Calculated properties

BaLaBi (No. 44), (010) facet, 10.4 Å thick by DFT (PBE) -> surface formation energy 0.41 J/m2
HfO2 (P42/nmc), (100) surface, 5.3 Å film by DFT (PBE) -> surface formation energy 1.92 J/m2
Zn2Ti3O8 (No. 166), (0001) facet, 4.7 Å thick by SevenNet-0 (machine-learned potential) -> surface formation energy 0.34 J/m2
CrF3 (R-3c), (10-10) surface, 7.1 Å film by AM05 (remark: doubtful: it includes the strain energy of another functional's geometry) -> surface formation energy 1.05 J/m2
Na (elemental sodium) (No. 223), (001) facet, 10.8 Å thick by DFT (PBE) -> surface formation energy 0.23 J/m2; vs experiment: Na (bcc, Im-3m): mean surface energy 0.273 J/m² (polycrystal, ultrasonic measurement)
PtNi2 (No. 164), (10-11) facet, 8.5 Å thick by DFT (PBEsol) -> surface formation energy 2.37 J/m2
CsCl-type ruthenium monosilicide (No. 221), (110) facet, 12.5 Å thick by WC (remark: doubtful: it includes the strain energy of another functional's geometry) -> surface formation energy 1.86 J/m2
Ag3In (No. 187), (11-20) facet, 4.6 Å thick by r²SCAN+SOC (remark: doubtful: it includes the strain energy of another functional's geometry) -> surface formation energy 0.81 J/m2
Mg3Zn2CdTe6 (No. 157), (10-10) facet, 6.7 Å thick by DFT (PBEsol) -> surface formation energy 0.32 J/m2
TiNbO4 (No. 65), (010) facet, 13.5 Å thick by DFT (PBE) (remark: doubtful: it includes the strain energy of another functional's geometry) -> surface formation energy 0.44 J/m2
zinc-blende cadmium(II) sulfide, (110) facet, 4.2 Å thick by DFT (PBEsol) (remark: doubtful: it includes the strain energy of another functional's geometry) -> surface formation energy 0.36 J/m2
wurtzite BP (P63mc), (10-10) surface, 13.9 Å film by DFT (LDA) (remark: doubtful: it includes the strain energy of another functional's geometry) -> surface formation energy 1.74 J/m2
Na4IrO4 (No. 87), (001) facet, 9.4 Å thick by SevenNet-l3i5 (machine-learned potential) -> surface formation energy 0.42 J/m2
orthorhombic LaTiO3 (Pnma), (001) surface, 8.3 Å film by SevenNet-l3i5 (machine-learned potential) -> surface formation energy 0.90 J/m2
D03-ordered triiron aluminide, (110) facet, 6.1 Å thick by DFT (LDA) (remark: doubtful: it includes the strain energy of another functional's geometry) -> surface formation energy 2.71 J/m2
NaCr2S4 (No. 10), (110) facet, 6.0 Å thick by PET-OMat-S (machine-learned potential) -> surface formation energy 0.40 J/m2